First-principles data

Formula; Space group; Theory; Maximum directional lattice thermal conductivity at 300 K from the Boltzmann transport equation with r2SCAN [W/(m K)]
Ge(SeO4)2; C2/c; r2SCAN+rVV10; 7.01
trigonal SrScIO6; P-31c, no. 163; r²SCAN; 6.25
monoclinic ZrS3; P2_1/m, no. 11; r2SCAN+rVV10; 23.22
tetragonal ordered Sr0.75Ca0.25O; I4/mmm, no. 139; r²SCAN; 6.68
tetragonal Li2CaGeO4; I-42m, no. 121; r²SCAN; 8.84
cubic CdTe; F-43m, no. 216; r2SCAN+rVV10; 5.51
cotunnite-type TiO2; -; r²SCAN; 6.70
wurtz-stannite Cu2MgSiS4; -; r2SCAN+rVV10; 5.50